WC predicts that MnAu6Li [C2/m] has a density of states within about 0.2 eV of the Fermi level of 0.349 states/eV per atom, a spin polarisation near the Fermi level of -25.31 % and a largest spin moment on one atom of 3.929 μB.
MS-PBEl gives In2Ga3P4As [Cm] (remark: doubtful: it includes the strain energy of another functional's geometry) a formation energy of -0.30 eV per atom.
SevenNet-0 (machine-learned potential) predicts that hexagonal CuPt5 [#187] has a shear modulus (Hill average) of 47.39 GPa, a Young's modulus (Hill average) of 133.0 GPa, an elastic constant C11 of 309.0 GPa, an elastic constant C12 of 204.4 GPa, an elastic constant C13 of 178.7 GPa and an elastic constant C33 of 313.7 GPa.
r²SCAN gives rhombohedral Ga2Co4MnV [#166] (+1.5% biaxial strain parallel to (0001)) a strain normal to the (0001) plane of -0.789 %.
GGA-PBEsol predicts that tetragonal Ta5Zr2 [#139] has a density of states within about 0.2 eV of the Fermi level of 1.371 states/eV per atom.
PET-OMat-S (machine-learned potential) gives tetragonal Ag4Nb [#87] a bulk modulus of 111 GPa.
PET-OMAD-S (machine-learned potential) gives tetragonal Sn5AgCu3 [#119] a shear modulus (Hill average) of 20.82 GPa, a Young's modulus (Hill average) of 57.03 GPa, an elastic constant C11 of 99.90 GPa, an elastic constant C12 of 64.61 GPa, an elastic constant C13 of 53.79 GPa and an elastic constant C33 of 111.8 GPa.
GGA-PBEsol predicts that monoclinic Ni8CoFe3 [#12] has a formation energy of -0.07 eV per atom.
GGA-PBEsol gives MgY2 [I4/mmm] (on the lattice of MgLa2) an elastic constant C13 of 22.35 GPa, an elastic constant C33 of 40.56 GPa, an elastic constant C44 of 31.49 GPa, a Poisson's ratio (Hill average) of 0.215, a longitudinal speed of sound in a polycrystal of 3.943 km/s and a transverse speed of sound in a polycrystal of 2.375 km/s.
r2SCANh predicts that rhombohedral TiAg3F7 [#160] has a calculated smallest direct gap of 2.955 eV and a median energy of the optical transitions of 9.110 eV.
mBEEF predicts that orthorhombic PtCoMnV [#47] (remark: doubtful) has a net magnetic moment of 0.68 μB per atom.
PET-OMat-S (machine-learned potential) predicts that hexagonal AgPd3AuNi [#187] has a bulk modulus of 141 GPa.
GGA-PBEsol predicts that orthorhombic Pb4Pd4La3 [#71] has a formation energy of -0.59 eV per atom.
MS-B86bl gives tetragonal MnYbSb2 [#129] (parallel spin alignment) (remark: 4f moments left out) a net magnetic moment of 0.94 μB per atom.
LDA gives monoclinic PtS2O8 [#12] a formation energy of -1.30 eV per atom.
GGA-PBEsol gives rhombohedral TaLaSr2O6 [#148] a calculated band gap of 3.64 eV.
GGA-PBEsol predicts that orthorhombic IrRu5 [#65] (at the lattice parameters of Fe5Ir) has a mean distance to the nearest neighbour of 2.470 Å and a mean distance from the Ru site to its 8 nearest neighbours of 2.480 Å.
GGA-PBEsol predicts that tetragonal Al2Ga2Lu [#139] ((001) plane strained biaxially by +2%, remaining dimensions unchanged) has a density of states within about 0.2 eV of the Fermi level of 0.407 states/eV per atom, an energy relative to the unstrained cell of 7.664 meV/atom and a mean in-plane stress, positive in tension of 3.368 GPa.
optB88-vdW gives BeMg3S2Te2 [R3m] a volume of 25.4 Å³ per atom.
LDA gives SrHg2Ga2 [P4/nmm] a density of states within about 0.2 eV of the Fermi level of 0.374 states/eV per atom.
GGA-PBEsol gives HgSe [P3221] (+0.8% uniaxial strain along [1-100]) (remark: doubtful: two programs disagree under PBEsol) a hole mass (harmonic mean over directions) of 3.080 m_e. Measurements on unstrained HgSe (zinc blende, F-43m) find a hole mass of 0.78 m_e (single value).
LDA predicts that tetragonal RhMo [#123] has a density of states within about 0.2 eV of the Fermi level of 0.529 states/eV per atom and a mean Fermi velocity of 7.169 10⁵ m/s.
r²SCAN predicts that Ca3ScPt4 [P4/mmm] (remark: doubtful) has a density of states within about 0.2 eV of the Fermi level of 0.425 states/eV per atom.
r²SCAN gives trigonal ordered Cd0.125Zn0.875O [#156] (+2% biaxial strain parallel to (11-20)) a calculated smallest direct gap of 0.486 eV.
PET-OMat-S (machine-learned potential) gives CrHfCN [R3m] (remark: not the ground state) a shear modulus (Hill average) of 140.1 GPa, a Young's modulus (Hill average) of 347.2 GPa, an elastic constant C11 of 432.5 GPa, an elastic constant C12 of 146.1 GPa, an elastic constant C13 of 116.8 GPa and an elastic constant C33 of 379.7 GPa.
r²SCAN gives monoclinic Y5S6 [#12] a volume of 22.8 Å³ per atom.
HSE gives cubic Bi2K6SC4O16 [#203] (remark: doubtful: it includes the strain energy of another functional's geometry) a formation energy of -1.51 eV per atom.
SOGGA predicts that Ti4Rh4Sb3As [P-43m] has a calculated smallest direct gap of 0.758 eV.
r²SCAN gives tetragonal Rh4La2Si4ON [#123] a density of states within about 0.4 eV of the Fermi level of 0.367 states/eV per atom.
PET-OMat-S (machine-learned potential) predicts that monoclinic FeLaC2 [#9] has a shear modulus (Hill average) of 59.99 GPa, a Young's modulus (Hill average) of 156.8 GPa, a Poisson's ratio (Hill average) of 0.307, a longitudinal speed of sound in a polycrystal of 5.688 km/s, a transverse speed of sound in a polycrystal of 3.003 km/s and an elastic Debye temperature of 418.2 K.
r²SCAN predicts that rhombohedral Mo2WV2 [#166] has a calculated band gap of 0.00 eV.
r2SCAN+rVV10 gives MoPt2Se5Te [Cm] a formation energy of -0.35 eV per atom.